Simulation summary

K3H2F (Immm, orthorhombic), (100) face, slab thickness = 7.7 Å | hybrid DFT (HSE06) | calculated energy band gap 3.47 eV
ScCl (R-3m, rhombohedral) | rVV10 | calculated energy band gap 0.00 eV
In2Sc6O (Fm-3m, cubic), (111) face, slab thickness = 20.5 Å | DFT-LDA | calculated energy band gap 0.00 eV
Ru5WSc4 (P4/mmm, tetragonal), (110) face, slab thickness = 6.6 Å | hybrid DFT (HSE06) | calculated energy band gap 0.00 eV